Simulation summary

compound, symmetry, theory, remark, "E_rel (reference: C2/m ordering, 33% unlike pairs) [meV per atom]"
triclinic HfZrS4, No. 1, r²SCAN+rVV10, doubtful: it includes the strain energy of another functional's geometry, 0.200